[LDA] Ga5Al3Sb2As6 (Amm2, No. 38) (remark: doubtful: it includes the strain energy of another functional's geometry): energy of mixing from Ga5Al3Sb8 and Ga5Al3As8 in the Amm2 structure = 12.69 meV/atom